Formula, System, Theory, Remark, Result
clean (0001) facet of Ru, "reaction [C3H3N2]* + Ru(tmm)(CO)3 → [C3H3N2]Ru(tmm)(CO)2* + CO (Ru(tmm)(CO)3 = tricarbonyl(trimethylenemethane)ruthenium) at a full inhibitor layer of imidazole (bound by imidazole → C3H3N2* + ½ H2; 4.4 per nm²), supercell area 1.57 nm², p_gas = 10 Pa", transition-state theory on rev-vdW-DF2//r²SCAN+rVV10, not checked against measurements; a spectator ligand has slipped on or left its metal; an unconfirmed saddle; the separated products may be too high; the top may be a constrained point on the way into the layer; with estimated vibrations, "log10 of the site-normalized net reaction rate in s⁻¹ at 150 °C, with competing channels neglected -12.8; log10 of the site-normalized net reaction rate in s⁻¹ at 250 °C, with competing channels neglected -10.6; log10 of the site-normalized net reaction rate in s⁻¹ at 350 °C, with competing channels neglected -9.0"
α-cristobalite SiO2(101) with 4.9 single silanols per nm², "reaction Ru(tmm)(CO)3 → Ru(tmm)(CO)2* + CO (Ru(tmm)(CO)3 = tricarbonyl(trimethylenemethane)ruthenium) at a full inhibitor layer of (dimethylamino)trimethylsilane (bound by SiMe3(NMe2) + H* → SiC3H9* + C2H7N; 2.5 per nm²), less one molecule per cell,, 1.63 nm² cell, gas at 10 Pa", transition-state theory on r²SCAN+rVV10, not checked against measurements; with estimated vibrations, log10 of the prefactor of the reaction from the adsorbed state in s⁻¹ at 250 °C 13.7; log10 of the rate constant from the adsorbed state in s⁻¹ at 250 °C -4.5
"HfO2 (amorphous, bare surface)", "reaction [C4H9S]* + Hf(NMe2)4 → NMe2* + [C4H9S]Hf(NMe2)3 (Hf(NMe2)4 = tetrakis(dimethylamido)hafnium) at a full inhibitor layer of butanethiol (bound by BuSH → C4H9S* + H*; 0.8 per nm²), 1.19 nm² periodic slab model", ωB97M-V//r²SCAN+rVV10, not checked against measurements; in the adsorbed product the ligand only bridges to the surface; one patch of a glass that a learned potential made, reaction energy from the separated reactants to the adsorbed products -1.53 eV
clean (111) facet of Cu, "reaction Si(NCO)4 → Si(NCO)3* + NCO* at a full inhibitor layer of aniline (bound by aniline → C6H6N* + ½ H2; 5.4 per nm²), supercell area 1.48 nm², p_gas = 10 Pa", transition-state theory on rev-vdW-DF2//r²SCAN+rVV10, "not checked against measurements; a surface atom is drawn up, over an unknown barrier; from a constrained structure, not a true saddle; its electronic state is in doubt; the final products' energy is unknown; with estimated vibrations", "log10 of the site-normalized net reaction rate in s⁻¹ at 150 °C, with competing channels neglected -36.7; log10 of the site-normalized net reaction rate in s⁻¹ at 250 °C, with competing channels neglected -30.1; log10 of the site-normalized net reaction rate in s⁻¹ at 350 °C, with competing channels neglected -25.5"
clean (110) facet of W, "reaction [C6H5O]* + Hf(NMe2)4 → NMe2* + [C6H5O]Hf(NMe2)3* (Hf(NMe2)4 = tetrakis(dimethylamido)hafnium) at a full inhibitor layer of phenol (bound by phenol → C6H5O* + ½ H2; 2.7 per nm²), 1.48 nm² periodic slab model", rev-vdW-DF2//r²SCAN+rVV10, not checked against measurements, reaction energy from the separated reactants to the adsorbed products -0.15 eV
bare TiN(100) surface, "reaction Ru(EtCp)(NC4H4) → C11H12NRu* + H* (by C-H scission, on the surface's metal atoms; Ru(EtCp)(NC4H4) = (ethylcyclopentadienyl)(pyrrolyl)ruthenium) at a full inhibitor layer of aniline (bound by aniline → C6H6N* + ½ H2; 4.5 per nm²), less one molecule per cell,, 1.78 nm² periodic slab model", optB88-vdW//r²SCAN+rVV10, not checked against measurements, "E_TS relative to the separated reactants 0.30 eV; activation energy from the adsorbed state 1.06 eV; transition-state destabilization by the inhibitor (positive if raised), inhibited minus uninhibited surface at their respective best sites 0.88 eV"